compound	space group	system	theory	result
Au4PtCr3	P2/m	+2.4% strain along the [100] axis, no transverse cell relaxation	PBEsol+DMFT	largest long-lived d-shell local moment in the paramagnetic state 4.380 μB; maximum equal-time d-shell moment 4.458 μB
HfMnSb	P4/nmm	-	PBEsol+DMFT	largest long-lived d-shell local moment in the paramagnetic state 0.355 μB; maximum equal-time d-shell moment 1.940 μB; mass enhancement m*/m 1.385
Co3CuNi4	P4/mmm	-	PBEsol+DMFT	largest long-lived d-shell local moment in the paramagnetic state 1.049 μB; maximum equal-time d-shell moment 1.673 μB; mass enhancement m*/m 2.440
Ni5Pt2Fe2Mn	P4/mmm	-	PBEsol+DMFT	largest long-lived d-shell local moment in the paramagnetic state 3.533 μB; maximum equal-time d-shell moment 3.690 μB